Relaxed structures from a DFT study of F on N's site at the perfect basal screw dislocation in GaN (P63mc)

They can include metastable forms and reference structures, such as a clean host or a free molecule. Learned potentials proposed many of the starting structures, and made any amorphous part.

The defect in the dipole's cell (FGa288N287), relaxed in r2SCAN:
576
Lattice="16.6421 -15.5336 1.5917 16.5744 15.5336 -1.592 0 0 12.7345" pbc="T T T"
N 23.267 7.456 -0.709
Ga 10.374 8.057 -0.6
N 21.411 4.912 -0.466
N 12.215 7.434 -0.461
Ga 21.433 8.102 -0.538
N 21.439 10.054 -0.499
Ga 12.218 5.486 -0.42
Ga 17.733 5.512 -0.361
N 17.739 7.462 -0.422
Ga 15.9 8.087 -0.398
N 15.909 10.037 -0.379
Ga 12.23 10.645 -0.44
Ga 17.747 10.682 -0.387
N 15.898 4.864 -0.337
N 17.749 12.632 -0.301
Ga 15.914 13.26 -0.252
N 12.198 2.258 -0.207
N 17.715 2.281 -0.21
Ga 15.884 2.914 -0.191
Ga 17.735 0.333 0.029
N 15.912 -0.32 0.089
Ga 12.237 0.313 0.156
N 3.863 2.279 0.225
Ga 15.928 -2.27 0.265
Ga 21.511 -2.222 0.346
Ga 29.73 2.909 0.272
N 12.245 -2.924 0.371
N 10.429 -0.327 0.365
Ga 10.415 -2.271 0.522
N 10.404 -5.503 0.65
Ga 25.675 0.294 0.59
N 25.96 2.246 0.564
Ga 7.606 2.904 0.568
N 7.608 4.853 0.621
Ga 23.32 -4.826 0.688
N 23.338 -2.871 0.705
Ga 26.043 5.474 0.653
Ga 6.706 -4.847 0.93
N 24.201 4.895 0.942
Ga 24.203 8.083 0.867
N 27.038 -5.533 0.996
N 6.694 -2.891 0.963
Ga 24.167 2.948 0.961
Ga 9.439 5.481 0.973
N 9.431 7.431 0.974
Ga 20.492 5.533 1.133
N 20.5 7.479 1.068
Ga 13.141 8.071 1.141
Ga 20.509 10.685 1.111
Ga 4.86 -2.268 1.182
Ga 27.091 -2.276 1.187
N 9.388 2.245 1.233
N 13.143 4.852 1.192
N 18.658 4.881 1.232
Ga 14.978 5.497 1.246
N 14.981 7.446 1.192
Ga 18.661 8.101 1.164
N 13.155 10.017 1.151
N 18.668 10.051 1.194
Ga 14.988 10.669 1.218
N 28.907 -2.946 1.28
Ga 6.646 0.353 1.326
N 20.475 2.3 1.263
N 15.002 12.618 1.324
Ga 18.668 13.27 1.301
N 4.842 -0.317 1.407
N 14.962 2.267 1.417
Ga 13.13 2.905 1.375
Ga 18.641 2.929 1.353
N 32.564 -0.323 1.524
Ga 1.17 0.332 1.518
Ga 20.525 0.356 1.516
N 27.17 -0.372 1.567
N 18.699 -0.305 1.623
Ga 28.901 0.33 1.566
Ga 14.993 0.319 1.664
N 14.995 -13.267 1.77
Ga 18.683 -12.606 1.778
Ga 18.711 -2.257 1.848
N 13.171 -0.328 1.761
N 18.697 -10.658 1.928
Ga 15.005 -10.033 1.944
N 15.005 -2.915 1.874
N 20.554 -2.881 1.947
Ga 13.17 -2.277 1.933
Ga 9.443 0.315 1.947
N 28.817 2.274 1.862
Ga 4.795 2.931 1.856
N 13.167 -10.683 2.02
Ga 20.534 -10.013 2.009
N 15.004 -8.085 1.998
Ga 18.697 -7.431 2.007
N 18.707 -5.482 1.978
Ga 15.007 -4.863 1.979
Ga 20.548 -4.834 2.046
N 6.59 2.245 2.036
N 20.536 -8.065 2.096
Ga 13.16 -7.46 2.068
N 13.17 -5.51 2.067
Ga 26.971 2.897 2.087
N 9.468 -8.101 2.241
N 9.463 -2.908 2.155
N 24.609 -0.355 2.229
N 26.983 4.846 2.224
Ga 6.66 5.492 2.204
Ga 24.238 -7.447 2.319
N 24.258 -5.494 2.297
Ga 9.473 -4.859 2.254
Ga 24.328 -2.273 2.329
N 7.637 -5.493 2.499
Ga 7.643 -2.255 2.543
Ga 23.268 5.509 2.547
N 23.268 7.461 2.483
Ga 26.105 -4.889 2.575
N 23.196 2.325 2.618
N 10.383 4.845 2.602
Ga 10.372 8.063 2.582
Ga 21.432 8.103 2.647
N 26.131 -2.959 2.714
N 21.417 4.905 2.724
N 12.213 7.436 2.723
N 21.439 10.054 2.685
Ga 12.228 10.647 2.738
N 3.928 -2.896 2.774
N 7.689 -0.312 2.761
Ga 10.371 2.901 2.823
Ga 21.374 2.967 2.828
N 15.9 4.863 2.847
Ga 12.216 5.488 2.763
Ga 17.734 5.511 2.821
N 17.739 7.461 2.761
Ga 15.9 8.088 2.785
N 15.908 10.038 2.807
Ga 17.745 10.683 2.797
Ga 29.812 -2.275 2.9
N 17.747 12.633 2.886
Ga 15.911 13.265 2.934
Ga 23.148 0.454 2.965
N 12.196 2.257 2.974
N 17.722 2.278 2.967
Ga 15.887 2.912 2.99
N 2.088 -0.313 3.085
N 29.848 -0.329 3.119
Ga 3.91 0.344 3.051
Ga 31.651 0.326 3.142
N 21.45 -0.309 3.196
Ga 17.764 0.329 3.196
N 17.761 -13.256 3.349
N 15.932 -0.318 3.263
Ga 12.232 0.312 3.335
Ga 26.119 0.264 3.284
Ga 15.929 -12.615 3.374
Ga 15.934 -2.27 3.442
N 3.863 2.279 3.409
N 15.934 -10.668 3.522
Ga 17.772 -10.021 3.524
N 17.775 -2.899 3.45
Ga 21.494 -2.268 3.543
N 10.425 -0.327 3.545
Ga 29.755 2.916 3.452
N 21.46 -10.653 3.602
Ga 12.241 -10.043 3.64
N 17.771 -8.073 3.592
Ga 15.93 -7.443 3.586
N 15.937 -5.495 3.571
Ga 17.776 -4.849 3.557
N 12.243 -2.926 3.551
N 12.237 -8.093 3.672
Ga 21.467 -7.432 3.702
N 21.479 -5.479 3.662
Ga 12.243 -4.873 3.664
Ga 10.414 -2.271 3.704
N 26.02 2.225 3.682
Ga 10.396 -7.457 3.819
N 10.404 -5.504 3.833
Ga 7.606 2.904 3.752
N 7.607 4.853 3.805
Ga 26.042 5.488 3.842
N 23.301 -8.089 3.886
Ga 23.32 -4.839 3.865
N 23.321 -2.882 3.869
Ga 6.705 -4.844 4.113
N 6.694 -2.889 4.146
N 24.208 4.843 4.12
Ga 24.203 8.098 4.052
N 27.034 -5.526 4.177
Ga 24.205 2.881 4.165
Ga 9.439 5.482 4.155
N 9.43 7.433 4.156
Ga 20.49 5.528 4.322
N 20.499 7.474 4.251
Ga 13.137 8.075 4.323
Ga 18.66 8.101 4.346
N 13.148 10.023 4.337
Ga 20.51 10.687 4.294
Ga 4.861 -2.267 4.366
Ga 27.069 -2.31 4.365
N 9.389 2.245 4.418
N 13.14 4.853 4.375
N 18.656 4.878 4.416
Ga 14.974 5.498 4.426
N 14.977 7.448 4.375
N 18.67 10.05 4.376
Ga 14.983 10.67 4.401
N 28.898 -2.943 4.459
Ga 6.647 0.354 4.51
N 20.466 2.289 4.452
Ga 18.634 2.926 4.539
N 14.988 12.62 4.509
Ga 18.67 13.271 4.484
N 4.843 -0.316 4.591
N 14.956 2.266 4.592
Ga 13.125 2.905 4.555
N 27.17 -0.385 4.717
N 32.558 -0.32 4.718
Ga 1.165 0.333 4.707
Ga 28.929 0.316 4.737
N 18.689 -0.31 4.81
Ga 14.982 0.317 4.831
Ga 20.514 0.35 4.762
N 13.163 -0.329 4.936
N 15.017 -13.259 4.958
Ga 18.682 -12.608 4.962
N 15.005 -2.916 5.049
Ga 18.696 -2.263 5.033
N 28.83 2.264 5.039
Ga 4.795 2.932 5.04
N 18.695 -10.659 5.111
Ga 15.014 -10.03 5.13
N 20.535 -2.894 5.131
Ga 13.169 -2.278 5.113
Ga 9.444 0.315 5.131
N 13.18 -10.673 5.208
Ga 20.532 -10.017 5.192
N 15.009 -8.082 5.181
Ga 18.695 -7.436 5.19
N 18.7 -5.488 5.16
Ga 15.009 -4.863 5.16
Ga 20.54 -4.848 5.232
N 6.59 2.246 5.221
Ga 26.988 2.894 5.243
N 20.534 -8.07 5.277
Ga 13.166 -7.454 5.253
N 13.171 -5.505 5.251
N 9.465 -2.906 5.339
N 24.485 -0.36 5.325
N 9.462 -8.092 5.429
Ga 9.476 -4.855 5.436
N 26.989 4.845 5.399
Ga 6.66 5.492 5.388
Ga 24.235 -7.451 5.501
N 24.249 -5.499 5.479
Ga 24.292 -2.252 5.493
N 7.637 -5.483 5.684
Ga 7.644 -2.254 5.727
Ga 23.266 5.509 5.713
N 23.267 7.461 5.657
Ga 26.091 -4.887 5.751
N 23.193 2.263 5.808
N 10.381 4.847 5.786
Ga 10.367 8.065 5.763
Ga 21.431 8.106 5.828
N 26.101 -2.955 5.894
N 7.69 -0.311 5.944
N 21.42 4.892 5.906
Ga 12.215 5.489 5.946
N 12.208 7.438 5.905
N 17.736 7.462 5.942
N 21.44 10.056 5.867
Ga 12.214 10.655 5.92
N 3.93 -2.896 5.958
Ga 10.372 2.902 6.008
Ga 21.388 2.943 6.014
N 15.892 4.865 6.028
Ga 17.727 5.512 6.002
Ga 15.898 8.089 5.966
N 15.909 10.039 5.986
Ga 17.747 10.682 5.978
Ga 29.794 -2.279 6.083
N 17.699 2.277 6.142
N 17.747 12.632 6.067
Ga 15.914 13.263 6.11
Ga 3.913 0.345 6.235
Ga 26.074 0.271 6.248
N 12.198 2.258 6.159
Ga 15.871 2.915 6.169
N 2.092 -0.313 6.269
N 29.811 -0.333 6.328
Ga 31.629 0.323 6.331
N 15.89 -0.325 6.433
N 21.423 -0.315 6.399
Ga 17.706 0.328 6.359
Ga 23.215 0.372 6.448
N 17.766 -13.255 6.537
Ga 12.235 0.311 6.518
Ga 15.934 -12.616 6.563
N 17.76 -2.911 6.629
Ga 15.923 -2.273 6.623
N 3.864 2.28 6.595
Ga 29.75 2.907 6.634
N 15.936 -10.668 6.712
Ga 17.773 -10.023 6.71
Ga 17.771 -4.857 6.74
N 12.245 -2.923 6.735
Ga 21.459 -2.268 6.733
N 10.427 -0.326 6.73
N 21.459 -10.652 6.788
Ga 12.247 -10.04 6.821
N 17.771 -8.076 6.776
Ga 15.93 -7.445 6.772
N 15.931 -5.497 6.756
N 21.469 -5.496 6.843
Ga 12.245 -4.87 6.849
N 26.002 2.232 6.823
N 12.239 -8.09 6.855
Ga 21.463 -7.443 6.884
Ga 10.415 -2.27 6.888
Ga 7.607 2.905 6.937
Ga 10.399 -7.45 7.003
N 10.406 -5.499 7.016
Ga 23.302 -4.847 7.041
N 23.286 -2.901 7.037
N 7.607 4.854 6.99
Ga 26.049 5.495 7.018
N 23.301 -8.09 7.072
Ga 24.203 8.092 7.233
Ga 6.705 -4.841 7.298
N 6.695 -2.887 7.33
Ga 24.186 2.945 7.291
N 24.214 4.889 7.284
Ga 9.437 5.486 7.339
N 9.425 7.44 7.339
N 27.021 -5.52 7.357
N 20.496 7.48 7.429
Ga 4.862 -2.266 7.55
Ga 27.02 -2.285 7.524
Ga 20.481 5.535 7.494
Ga 13.139 8.073 7.501
Ga 18.658 8.102 7.529
N 13.153 10.023 7.507
Ga 20.509 10.686 7.478
N 28.857 -2.926 7.645
N 9.39 2.246 7.602
N 20.425 2.288 7.62
N 13.139 4.855 7.559
N 18.645 4.883 7.595
Ga 14.975 5.498 7.611
N 14.978 7.449 7.558
N 18.668 10.052 7.559
Ga 14.989 10.669 7.58
Ga 6.649 0.354 7.694
Ga 13.126 2.906 7.741
Ga 18.608 2.932 7.714
N 14.991 12.621 7.685
Ga 18.67 13.271 7.666
N 4.845 -0.315 7.776
N 14.958 2.267 7.781
N 27.016 -0.349 7.86
N 32.563 -0.322 7.891
Ga 1.17 0.333 7.886
Ga 20.377 0.339 7.887
Ga 28.833 0.31 7.919
N 18.577 -0.325 7.962
Ga 14.984 0.316 8.022
N 15.012 -13.263 8.145
Ga 18.684 -12.606 8.149
N 13.164 -0.328 8.124
N 15.005 -2.915 8.237
Ga 18.678 -2.269 8.214
N 28.807 2.255 8.218
Ga 4.796 2.932 8.225
N 18.696 -10.657 8.299
Ga 15.011 -10.032 8.316
N 18.69 -5.496 8.347
Ga 15.008 -4.864 8.346
N 20.508 -2.931 8.306
Ga 13.169 -2.277 8.299
Ga 9.446 0.316 8.315
N 13.176 -10.68 8.394
Ga 20.533 -10.014 8.38
N 15.007 -8.085 8.367
Ga 13.165 -7.455 8.439
Ga 18.691 -7.441 8.376
N 13.17 -5.506 8.437
Ga 20.531 -4.864 8.413
N 24.185 -0.305 8.36
N 6.591 2.246 8.405
Ga 26.969 2.878 8.402
N 20.534 -8.067 8.468
N 9.466 -2.906 8.523
N 9.468 -8.087 8.611
Ga 9.475 -4.856 8.621
N 26.977 4.826 8.582
Ga 6.66 5.495 8.573
Ga 24.227 -7.445 8.688
N 24.23 -5.488 8.668
Ga 24.196 -2.227 8.655
N 23.265 7.461 8.84
N 7.637 -5.487 8.866
Ga 26.065 -4.89 8.92
Ga 7.645 -2.254 8.912
N 23.157 2.389 8.891
Ga 23.26 5.506 8.891
Ga 10.368 8.072 8.943
N 10.382 4.849 8.969
Ga 21.43 8.102 9.011
N 3.929 -2.896 9.141
N 26.044 -2.927 9.054
N 7.692 -0.311 9.129
N 21.399 4.924 9.084
Ga 12.215 5.492 9.13
N 12.21 7.444 9.088
N 17.737 7.464 9.127
N 21.439 10.054 9.051
Ga 12.24 10.628 9.101
Ga 29.802 -2.285 9.248
Ga 10.372 2.904 9.192
Ga 21.347 2.984 9.163
N 15.894 4.864 9.213
Ga 17.728 5.514 9.188
Ga 15.899 8.088 9.15
N 15.908 10.039 9.169
Ga 17.746 10.683 9.162
N 17.746 12.634 9.249
Ga 25.771 0.351 9.26
N 12.198 2.258 9.344
N 17.707 2.277 9.337
Ga 15.912 13.264 9.293
Ga 3.912 0.345 9.418
Ga 15.877 2.913 9.359
N 21.172 -0.372 9.462
N 2.09 -0.313 9.45
N 29.815 -0.332 9.469
Ga 31.647 0.324 9.488
Ga 22.913 0.489 9.539
N 15.896 -0.322 9.633
Ga 17.719 0.325 9.566
N 17.761 -13.255 9.722
Ga 15.929 -12.615 9.746
Ga 12.237 0.312 9.705
N 17.762 -2.905 9.825
Ga 15.923 -2.271 9.813
N 3.863 2.28 9.778
Ga 29.727 2.912 9.806
N 15.933 -10.67 9.898
Ga 17.771 -10.023 9.897
N 15.931 -5.497 9.943
Ga 17.771 -4.854 9.928
N 12.246 -2.924 9.921
Ga 21.423 -2.257 9.9
N 10.429 -0.327 9.915
N 21.461 -10.652 9.973
Ga 12.237 -10.048 10.004
N 12.235 -8.098 10.039
N 17.768 -8.076 9.965
Ga 15.927 -7.445 9.958
N 21.475 -5.475 10.036
Ga 12.244 -4.871 10.034
N 25.974 2.159 9.99
Ga 21.466 -7.427 10.073
Ga 10.416 -2.271 10.073
Ga 7.608 2.906 10.12
Ga 10.397 -7.454 10.191
N 10.405 -5.502 10.202
Ga 23.307 -4.804 10.24
N 7.609 4.855 10.173
Ga 26.044 5.472 10.208
N 23.3 -8.086 10.258
N 23.291 -2.833 10.261
Ga 24.144 2.925 10.449
Ga 24.203 8.085 10.416
N 27.026 -5.503 10.528
Ga 6.705 -4.845 10.482
N 6.695 -2.89 10.514
N 24.206 4.877 10.463
Ga 9.439 5.488 10.522
N 9.431 7.443 10.521
N 20.496 7.484 10.617
Ga 27.035 -2.506 10.662
Ga 4.862 -2.267 10.733
N 13.142 4.854 10.741
Ga 20.482 5.539 10.686
N 14.98 7.448 10.742
Ga 13.14 8.07 10.691
Ga 18.658 8.104 10.714
N 13.154 10.02 10.7
N 18.667 10.053 10.743
Ga 20.51 10.685 10.661
N 28.89 -2.941 10.812
F 27.311 -0.509 10.766
N 9.39 2.245 10.785
N 20.455 2.295 10.812
N 18.649 4.882 10.781
Ga 14.977 5.497 10.796
Ga 14.991 10.666 10.768
Ga 18.669 13.27 10.85
Ga 6.649 0.354 10.877
Ga 13.128 2.906 10.926
Ga 18.63 2.929 10.905
N 14.997 12.617 10.868
N 4.845 -0.316 10.959
N 14.96 2.268 10.969
N 32.553 -0.319 11.069
Ga 1.165 0.332 11.068
Ga 20.441 0.334 11.094
Ga 29.05 0.35 11.095
N 18.622 -0.313 11.187
Ga 14.988 0.318 11.215
N 14.993 -13.265 11.327
Ga 18.684 -12.606 11.332
N 13.167 -0.327 11.312
N 15.005 -2.915 11.426
Ga 18.685 -2.26 11.408
N 28.775 2.226 11.401
Ga 4.797 2.933 11.407
N 18.697 -10.658 11.482
Ga 15.005 -10.035 11.501
N 18.699 -5.486 11.532
Ga 15.006 -4.864 11.531
N 20.524 -2.892 11.518
Ga 13.169 -2.276 11.485
Ga 9.446 0.315 11.499
N 13.165 -10.688 11.579
Ga 20.534 -10.012 11.562
N 15.003 -8.088 11.552
N 20.535 -8.064 11.65
Ga 13.159 -7.462 11.625
Ga 18.694 -7.433 11.56
N 13.169 -5.511 11.622
Ga 20.538 -4.838 11.606
N 6.591 2.246 11.587
Ga 26.895 2.778 11.634
N 9.465 -2.907 11.707
N 9.468 -8.103 11.796
N 24.253 -5.48 11.848
Ga 9.474 -4.857 11.805
N 24.812 -0.406 11.845
Ga 23.14 0.487 11.848
N 26.961 4.767 11.766
Ga 6.662 5.496 11.755
Ga 24.234 -7.439 11.869
Ga 24.346 -2.234 11.903
N 7.638 -5.491 12.05
Ga 26.102 -4.906 12.139
Ga 7.644 -2.255 12.095
Ga 23.266 5.499 12.082
N 23.23 2.418 12.152
N 10.383 4.848 12.151
N 26.16 -2.962 12.265
N 3.929 -2.897 12.324
N 7.691 -0.311 12.312
Ga 10.372 2.903 12.374
Ga 21.39 2.964 12.359
Ga 29.805 -2.299 12.45
N 2.089 -0.313 12.631
Ga 3.911 0.344 12.6
N 21.475 -0.288 12.704
N 29.82 -0.348 12.669
Ga 31.652 0.319 12.695
N 17.758 -13.256 12.902
Ga 15.925 -12.617 12.927
N 17.766 -2.901 13.014
N 15.933 -10.671 13.078
Ga 17.771 -10.021 13.078
N 17.77 -8.073 13.146
Ga 15.928 -7.444 13.14
N 15.934 -5.496 13.125
Ga 17.773 -4.85 13.112
N 21.462 -10.651 13.155
Ga 12.215 -10.068 13.189
N 12.227 -8.112 13.223
N 21.483 -5.477 13.215
Ga 12.243 -4.871 13.217
Ga 21.469 -7.428 13.254
N 23.304 -8.085 13.438
Ga 10.394 -7.454 13.371
